When a Ga vacancy paired with a N vacancy in wurtzite GaN (charge +3, spin 3/2, about Cs symmetry, nucleus: Ga with 4 N at 1.93 to 1.94 Å, 1.94 Å from the atom with the most spin, mean of 2 alike, the lower in isotropic coupling's size of 2 such) is calculated with DD-PBE0 on HSE06 geometries (remark: a state with opposed spins is lower; the ground state is unsure; the isotropic part lacks core polarization), the ⁶⁹Ga isotropic hyperfine coupling is -32.1 MHz and the Ga-69 dipolar hyperfine constant A_dip (A∥ = A_iso + 2A_dip) is 1.25 MHz.